Calculations on the saddle point of the gas-phase HCl + c-(CH2SiH2CH2SiH2) → CH3SiH2CH2SiH2Cl reaction (singlet path; second reactant: a molecular model of a carbosilane ring of two Si; surface modeled: a low-k organosilicate) with ωB97X-D3(BJ) yield a Si-Cl distance (forming bond) of 2.62 Å and a Si-Cl Mayer bond order (forming bond) of 0.47.